Calculated properties

[r2SCAN meta-GGA] AgAuS2 (P-1), Cd substituting for Ag, 1 in 9: substitution energy E_sub = -0.69 eV